{"formula": "Si-terminated ZrSi2(021) surface with one Si atom at 5.3 Å depth replaced by Ta", "case": "b > a > c, Ta off-site after relaxation", "xc": "rev-vdW-DF2", "remark": "this method missed its lab check on pure metals", "energy to replace one silicon atom with tantalum using the elemental solids as reservoirs [eV]": 2.82}
{"formula": "wurtzite GaN", "case": "Zn_Ga-V_N pair, spin-polarized, total moment 1 μB at charge state +1 and 0 μB at charge state 0", "xc": "HISS", "remark": "one charge is never the lowest (negative U); such values missed their lab check", "classical (Franck-Condon) emission energy for radiative electron capture at charge +1 [eV]": 1.69, "vertical optical ionization energy, electron to the conduction band, initial charge state 0 [eV]": 3.71, "vertical emission energy for radiative capture of a hole by the defect in charge state 0 [eV]": 0.35, "vertical absorption energy for exciting a valence band electron to the defect at charge +1 [eV]": 2.37}
{"formula": "a-Si:H (10% H, H12Si108 cell)", "case": "reaction Si-H + H2S → Si-SH + H2 of one molecule with one Si-H bond, reacting bond 1.49 Å long, chosen for a low transition-state energy, attacked atom Si bonded to 1 H and 3 Si, leaving atom H bonded to 1 Si", "xc": "PBE0-D3(BJ) on r2SCAN+rVV10 geometries", "remark": "not checked against measurements; a learned potential made the glass; some cells of the glass have a lower form", "encounter complex energy relative to the infinitely separated molecule and glass [eV]": -0.60}
{"formula": "a single Pd adatom on bare wurtzite ZnO(10-10)", "xc": "DFT (PBEsol)", "remark": "the same calculation in r2SCAN+rVV10 missed its lab check on metal adatoms", "ΔE_ads from the free atom (negative = exothermic) [eV]": -2.066}
{"formula": "diamond (100) surface, initially bare with (2×1) symmetric dimers, with 19.8 × 10¹⁴ Cl atoms/cm² adsorbed", "case": "1.01 nm^2 surface supercell", "xc": "r2SCAN+rVV10", "remark": "a rebuilt layer, which a real surface needn't reach; r2SCAN+rVV10's magnetism here may be an artefact", "⟨q_Bader⟩ before modification, lifted surface C bonded to 1 added Cl [e]": 0.01, "average Bader atomic charge after the modification, for lifted surface C bonded to 1 of the added Cl [e]": 0.14, "pre-modification mean bond distance of intact back bonds to C for lifted surface C coordinated by 1 added Cl [angstrom]": 1.507, "avg. d(C–C) of intact backbonds after modification (lifted surface C bound to 1 added Cl) [angstrom]": 1.461}
{"formula": "GaAs(110) with one OH on each top Ga and one H on each top As", "case": "etch step *Ga + *OH + HF(g) + NH3(g) → *Ga-F + H2O(g) + NH3(g) (HF turning OH into H2O, with NH3 as the proton's relay), 1.35 nm^2 surface supercell", "xc": "r2SCAN+rVV10", "remark": "the surface is metastable, as it has a lower form", "length of the newly formed Ga-F bond in the product [angstrom]": 1.79}
{"formula": "reaction CH3* → CH2* + H* on Al-terminated γ-TiAl(110) precovered with 10.2 CH3 per nm²", "case": "cell cross-section 1.37 nm^2", "xc": "rev-vdW-DF2", "remark": "this method missed its lab check on clean surfaces' barriers; the surface itself rearranges; the layer rearranges into a lower form than its reference; the layer has a lower arrangement that the search missed; counts from the reactant's rearranged layer; the top may be too high, as its layer is in a higher form than the reactant's; may include a further rebuilding of the surface", "activation energy from the adsorbed reactant [eV]": 0.48, "Ea,rev (from separately adsorbed products) [eV]": 1.54}
{"formula": "bare monoclinic HfO2(001)", "case": "surface O atom (bonded to 2 Hf, and to C of the adsorbate; 0.1 Å above the adsorbate-free surface's top heavy atom; O-Hf 2.41 to 2.43 Å, O-adsorbate C 1.24 Å) beside reacted hexafluorobutadiene (split into C4F4 (on Hf and O) and 2 × F (on Hf)), coverage 0.95 per nm²", "xc": "PBEsol ΔSCF on r2SCAN+rVV10 geometries", "remark": "its lab check passed, but had no case like this; the surface is metastable, as it has a lower form; other products may be lower; less sure, as electrons probably drifted into a level that the hole pulls down", "EB(O 1s) (adsorbate-free surface E_vac = 0, calibrated to one experimental line) [eV]": 539.24, "O 1s binding energy shift relative to the substrate peak [eV]": 3.06}
{"formula": "clean W(110) surface after addition of 1.2 Cl/nm²", "case": "recoil ejection of WCl from the surface, collective kick of the WCl unit (shared ligands in) along the surface normal, outward, 10 W–W and 2 Cl–W bonds to the surface, W at −1.91 Å relative to the highest atom, 0.85 nm² cell, 0 K, one 11.95 eV trajectory", "xc": "r2SCAN molecular dynamics", "potential energy gain after 16.49 fs [eV]": 1.32, "potential energy gain after 34.4 fs [eV]": 3.00, "potential energy gain after 53.82 fs [eV]": 4.54, "potential energy gain after 74.73 fs [eV]": 6.23, "potential energy gain after 100.56 fs [eV]": 7.56, "potential energy gain after 135.76 fs [eV]": 9.15}
{"formula": "rutile SnO2", "case": "Ru_Sn, charge 0, spin 1, about D2h symmetry, nucleus: Sn with 6 O at 2.05 to 2.10 Å, 3.7 Å from the atom with the most spin, mean of 4 alike", "xc": "r2SCAN on HSE06 geometries", "remark": "the isotropic part lacks core polarization", "a_iso(¹¹⁹Sn) [MHz]": -27.1, "axial component b of the tin-119 hyperfine tensor (A∥ = A_iso + 2b) [MHz]": -2.14}
{"formula": "the reaction AlCl3* → AlCl2* + Cl* on Al/Ni-terminated NiAl(110) precovered with 2.4 acac per nm²", "case": "1.64 nm² cell, acac: acetylacetonate", "xc": "optB88-vdW//rev-vdW-DF2", "remark": "the same calculation in rev-vdW-DF2 missed its lab check on clean surfaces' barriers; the saddle has no imaginary mode on a rigid slab", "activation energy from the adsorbed reactant [eV]": 0.25, "ETS relative to the gas-phase reactant [eV]": -1.64}
{"formula": "the gas-phase ligand exchange Ir(acac)(cod) + Al(CH3)2Cl → Ir(cod)Cl + Al(acac)(CH3)2", "case": "acac: acetylacetonate, cod: 1,5-cyclooctadiene", "xc": "PBE0-D3(BJ)//ωB97X-D3(BJ)", "remark": "not checked against measurements", "heat of reaction ΔH at 298 K [kJ mol⁻¹]": -29.5}
{"formula": "dissociation of adsorbed SiH3N(CH3)2 into SiH2N(CH3)2* and H* on Si-terminated MoSi2(112) (tetragonal phase) bearing 8.1 CO per nm²", "case": "cell cross-section 1.24 nm^2", "xc": "harmonic transition-state theory on optB88-vdW//rev-vdW-DF2", "remark": "the same calculation in rev-vdW-DF2 missed its lab check on clean surfaces' barriers; the surface itself rearranges; the layer rearranges into a lower form than its reference; the layer has a lower arrangement that the search missed; counts from the reactant's rearranged layer; the top may be too high, as its layer is in a higher form than the reactant's; may include a further rebuilding of the surface; only an estimate, as no saddle converged; may be too fast, as any rise to the separated fragments isn't counted", "base-10 logarithm of the forward reaction rate constant in s⁻¹ at 200 °C": 1.7, "base-10 logarithm of the forward reaction rate constant in s⁻¹ at 300 °C": 3.5, "base-10 logarithm of the forward reaction rate constant in s⁻¹ at 400 °C": 4.9}
{"formula": "O vacancy holding one H in amorphous Ga-Zn oxide (Ga:Zn = 5:1)", "case": "at EF = E_CBM, against ½O2 and ½H2", "xc": "DFT (r2SCAN)", "remark": "a learned potential made the glass; not checked against measurements; at some sites another trap is over 1 eV lower", "standard deviation of the site-dependent formation energy for the charge state q = -1 [eV]": 0.43}
{"formula": "rock salt GaN with As on 2.08% of the anion sites", "case": "variable-cell relaxation to zero stress, Ga48N47As supercell", "xc": "DFT (r2SCAN)", "remark": "the same calculation in r2SCAN+rVV10 missed its lab check", "ΔE relative to wurtzite [meV per formula unit]": 975.0}
{"formula": "fluorite PtAl2(110) under a thin melt-quenched Al2O3 layer", "case": "layer of 51 atoms per nm², mean of 2 samples, 148 Å² surface cell", "xc": "PBEsol with spin–orbit coupling + Boltzmann transport", "remark": "the same calculation in r2SCAN missed its lab check on pure metals; a learned potential made the layer", "fraction of drift momentum lost in surface scattering, 1 - p (0 if specular)": 0.873, "Δρ·d per surface, thick-film limit, averaged over current directions [μΩ cm nm]": 13.48, "surface-scattering contribution to the resistivity–thickness product per surface, thick-film limit, current along [1-10] [μΩ cm nm]": 14.01, "surface-scattering contribution to the resistivity–thickness product per surface, thick-film limit, current along [001] [μΩ cm nm]": 12.94}
{"formula": "Cu(C2H5) on η2-CuAl(001) with mixed Al/Cu termination (cell axes ordered b < c < a)", "xc": "rev-vdW-DF2", "remark": "this method missed its lab check", "formation energy with Cu(s), CH4(g) and H2(g) as reference states [eV]": 1.14}
{"formula": "PtAl2", "sg": "Fm-3m", "case": "fluorite-type structure, under a constant hydrostatic pressure of 4 GPa, in tension along [100], other stresses relaxed, stress and strain counted from the hydrostatic state", "xc": "DFT (r2SCAN)", "remark": "past the first instability in r2SCAN", "true axial stress σt under 55% tensile strain [GPa]": 43.2, "true axial stress σt under 57.5% tensile strain [GPa]": 43.1, "true axial stress σt under 60% tensile strain [GPa]": 42.8, "true axial stress σt under 62.5% tensile strain [GPa]": 42.1}
{"formula": "non-crystalline In-Zn oxide of metal composition In:Zn = 1:5", "case": "15 O atoms (those within 4 Å of the defect) at an O vacancy with one H 2.2 Å away (charge -1; as H on metal; the missing O was bonded to 4 Zn; the metals nearest to the vacant site are Zn at 1.6 Å, Zn at 1.6 Å, Zn at 1.9 Å, Zn at 2.3 Å and Zn at 3.4 Å)", "xc": "DFT (r2SCAN)", "remark": "not checked against measurements; a learned potential made the glass; it may ionize in a larger cell; metals trap two of the electrons, and in HSE06 such forms are almost never as stable as charge +1; without the cell's charged background, about 0.2 eV higher per unit of positive charge", "mean initial-state chemical shift in O 1s binding energy with respect to the same sites in the defect-free host [eV]": -0.14}
{"formula": "cubic In2O3", "case": "Mn_In, In site with 6 O ligands, mean bond length 2.18 Å, net spin moment 3 μB when the charge is +1 and 4 μB when it is 0, metastable geometry at charge 0", "xc": "hybrid DFT (HSE06)", "remark": "the host also self-traps holes; such energies were too low in their lab check", "vertical emission energy for radiative capture of a hole by the defect in charge state 0 [eV]": 0.69}
{"formula": "cubic AlNi3", "sg": "Pm-3m", "case": "L1₂ structure, shear on (111) along [11-2], all other stresses relaxed", "xc": "DFT (r2SCAN)", "remark": "the same calculation in PBEsol missed its lab check; in PBEsol an instability sets in before the peak", "theoretical strength in shear τth (first local maximum of the Cauchy stress) [GPa]": 5.62}
{"formula": "rhombohedral AlLaO3", "case": "N_O-V_O pair, charge +1, atom: O with 2 Al at 1.77 to 1.89 Å and 4 La at 2.55 to 2.90 Å, 3.8 Å from the defect", "xc": "r2SCAN ΔSCF", "remark": "such values missed their lab check", "EB(O 1s) − EB(O 1s, perfect crystal) [eV]": 0.58, "initial-state O 1s binding-energy shift with respect to the pristine crystal [eV]": 0.46, "final-state term of the O 1s CLS (referenced to the defect-free bulk) [eV]": 0.12}
{"formula": "cubic AlMo3", "sg": "Pm-3n", "case": "germanium diffusion by exchange with a vacancy, Ge substituting for Mo together with an Mo vacancy as the initial state, whose lowest-energy solute-vacancy complex places Ge on an Al site", "xc": "DFT (r2SCAN)", "remark": "not checked against measurements; the host rearranges differently round the pair and the lone vacancy", "binding energy of the solute–vacancy pair (positive values mean binding) [eV]": 1.51}
{"formula": "gaseous TeMePh⁻", "case": "doublet, in loosely held pieces, anion of: methyl(phenyl)tellurium", "xc": "ωB97X-D3(BJ)", "remark": "the ion is at best metastable", "shortest tellurium–carbon distance [angstrom]": 2.103}
{"formula": "a-Y2Si2O7", "case": "one triplet O2 molecule, at one cell's bottleneck, in a ring of 2 Y, 3 Si and 5 O atoms, centred 1.28 Å from the nearest atom of the undisturbed glass, closest contact O to O 2.30 Å, at the transition state", "xc": "r2SCAN+rVV10", "remark": "a learned potential made the glass; bonds of the glass change; the search can miss sites where the gas takes an electron or reacts; the gas is partly an ion, which semilocal DFT favours; a lower path may be missing", "overall charge on the molecule by Bader partitioning [e]": -0.30, "fraction of the free-molecule spin retained on the molecule": 0.86, "intramolecular bond distance [angstrom]": 1.265, "largest shift in position of a host atom [angstrom]": 1.37, "E_strain (glass) [eV]": 1.80}
{"formula": "polar orthorhombic (Pca21) Hf0.25Zr0.75O2 with Ga on 12.5% of the cation sites and compensating vacancies on 3.12% of the O sites", "case": "stress-free, one quasi-random Zr21Hf7Ga4O62 cell", "xc": "DFT (LDA)", "remark": "not checked against measurements; the polar phase is strongly distorted", "a-axis length [angstrom]": 5.195, "b-axis lattice parameter [angstrom]": 4.987, "lattice parameter c [angstrom]": 5.022}
{"formula": "Cl on N's site beside Cl on N's site in free-standing monolayer h-BN", "xc": "r2SCAN+rVV10", "remark": "such values missed their lab check", "(+/0) donor level above the valence band [eV]": -0.48, "CTL (+1/0) w.r.t. vacuum [eV]": -6.52}
{"formula": "Ge(111) surface with each topmost Ge atom bonded to one H atom", "case": "etch step (*Ge)Si(OH)3 + HF(g) → *GeH + SiF(OH)3(g) (HF breaking the last Si-Ge back bond), supercell cross-section 1.25 nm²", "xc": "r2SCAN+rVV10", "remark": "its k-points omit Γ, so the gap may be too wide", "E_HOMO (slab, before reaction, vs. vacuum) [eV]": -4.57, "vacuum-aligned LUMO level of the starting slab [eV]": -3.09, "highest occupied orbital energy ε_HOMO of the slab relative to E_vac (post-step, any volatile product removed) [eV]": -4.69}
{"formula": "O_i near the a-HfO2/a-InGa3Zn2O8 interface", "case": "a-HfO2, 0.1 Å from interface 2, neighbours 1 Hf + 2 O at q = +2, 2 Hf + 1 In at q = -2", "xc": "hybrid DFT (HSE06)", "remark": "one site in one model; a metastable level; not converged with the cell's size; this method missed its lab check; includes rebonding", "E − EV of amorphous InGa3Zn2O8 for the vertical -1 → -2 transition [eV]": 3.53, "ionic relaxation energy in charge state -2 after a vertical transition from charge state -1 [eV]": 2.09, "mass-weighted displacement ΔQ between charge states -1 and -2 [amu^½ Å]": 22.6}
{"formula": "O dangling bond (backed by one Al) with added H near the interface of amorphous Al2O3 on monolayer MoS2", "case": "depth in a-Al2O3 = 0.3 Å, relative to interface 2", "xc": "HSE06+D3(BJ)", "remark": "one site in one model; includes a wider rearrangement of the stack; the carrier is trapped on other atoms nearby; a lower structure may be missing; a form with H as a separate proton is probably lower; not checked against measurements", "energy gain on capture of a free H atom (positive if bound) without change of the charge state 0 [eV]": 4.97}
{"formula": "(CH3)2NNH2* → CH3N(CH2)NH2* + H* on Ir(111) precovered with 2.9 CH2CHCH2/nm²", "case": "cell cross-section 1.03 nm^2", "xc": "harmonic transition-state theory on optB88-vdW//rev-vdW-DF2", "remark": "the same calculation in rev-vdW-DF2 missed its lab check on clean surfaces' barriers; the layer rearranges into a higher form than its reference, and a lower one may exist; may be too fast, as any rise to the separated fragments isn't counted", "base-10 logarithm of the forward reaction rate constant in s⁻¹ at 200 °C": 7.4, "base-10 logarithm of the forward reaction rate constant in s⁻¹ at 300 °C": 8.5, "base-10 logarithm of the forward reaction rate constant in s⁻¹ at 400 °C": 9.2}
{"formula": "hexagonal La2O3", "sg": "P-3m1", "case": "Bi on La's site, net spin 1 μB at charge -1 and 0 μB at charge -2", "xc": "DD-r2SCAN", "remark": "one charge is never the lowest (negative U); the same atoms are lower as another defect", "(-/2-) double acceptor level above the valence band [eV]": 4.21, "(-/2-) double acceptor level below the conduction band [eV]": 1.82}